Simulation summary

DFT-HSE06 gives monoclinic Pb$_2$TeO$_5$ (space group C2/c) a formation energy of -1.07 eV per atom.

DFT-r2SCAN predicts that WPt (space group P4/mmm) has a formation energy of -0.16 eV per atom.

r²SCAN+rVV10 gives ZrNiIn (space group P-62m) a formation energy of -0.50 eV per atom.

DFT-r2SCAN predicts that orthorhombic Cs$_6$W$_2$MoO$_{12}$ (space group Fddd) has a formation energy of -2.33 eV per atom.

DFT-r2SCAN predicts that tetragonal Hg$_6$In$_5$ (space group P4/mmm) has a formation energy of 0.02 eV per atom.

DFT-r2SCAN predicts that RbZn4As2P (space group P4/mmm) has a formation energy of -0.40 eV per atom.

DFT-r2SCAN gives Li2Al3O4N (space group R-3m) a formation energy of -2.66 eV per atom.

DFT-r2SCAN predicts that monoclinic NaAsSe$_2$ (space group Pm) has a formation energy of -0.63 eV per atom.

DFT-r2SCAN gives Na4AlGe (space group P-3m1) a formation energy of -0.06 eV per atom.

DFT-PBEsol gives monoclinic LiLaGeSe$_4$ (space group P2$_1$) a formation energy of -1.09 eV per atom.

DFT-PBE predicts that cubic TiRuSn (space group F$\bar{4}$3m) has a formation energy of -0.20 eV per atom.

DFT-r2SCAN predicts that orthorhombic KTh$_2$Nb$_3$O$_{12}$ (space group Cmc2$_1$) has a formation energy of -3.26 eV per atom.

DFT-r2SCAN gives rhombohedral ZnNiF$_6$ (space group R$\bar{3}$) a formation energy of -2.05 eV per atom.

r²SCAN+rVV10 gives monoclinic Cs$_2$Be$_2$O$_3$ (space group P2$_1$/c) a formation energy of -2.29 eV per atom.

optB86b-vdW predicts that triclinic PbGe$_2$Br$_3$Cl$_3$ (space group P1) has a formation energy of -0.88 eV per atom.

vdW-DF3-opt2 predicts that monoclinic NbTe$_2$ has a formation energy of -0.46 eV per atom.

DFT-r2SCAN gives tetragonal IrInGa$_2$ (space group P4$_2$/mnm) a formation energy of -0.30 eV per atom.

DFT-r2SCAN gives ScNbO4 (space group I41/amd) a formation energy of -3.18 eV per atom.

r²SCAN+rVV10 predicts that tetragonal KIBr$_2$Cl$_2$ (space group I$\bar{4}$2m) has a formation energy of -0.88 eV per atom.

DFT-r2SCAN predicts that trigonal Ca$_4$Al$_4$Si$_4$H$_3$ (space group P3m1) has a formation energy of -0.45 eV per atom.

Measurements on TiSi2 (Fddd) find a formation enthalpy of -42.9 kcal/mol (298 K). rev-vdW-DF2 predicts that tetragonal TiSi$_2$ (space group I4/mmm) has a formation energy of -0.35 eV per atom.

DFT-r2SCAN gives trigonal Sr$_2$PbO$_3$ (space group P$\bar{3}$m1) a formation energy of -2.33 eV per atom.

DFT-PBE predicts that cubic Ir$_2$MnSi (space group Fm$\bar{3}$m) has a formation energy of -0.34 eV per atom.

DFT-PBE predicts that tetragonal Hf$_2$RuPtAs$_2$ (space group P$\bar{4}$m2) has a formation energy of -0.79 eV per atom.